Calculated properties

| crystal | case | method | remark | C 1s binding energy (referenced to the Fermi level, calibrated to one measured line) [eV] |
|---|---|---|---|---|
| bare TiN (100) substrate | C atom (in C4F5; bonded to 2 C and F) of reacted hexafluorobutadiene (split into C4F5 (on Ti) and F (on Ti)), adsorption density 0.86 nm⁻² | PBEsol ΔSCF on r²SCAN+rVV10 geometries | its lab check passed, but had no case like this; other products may be lower | 287.23 |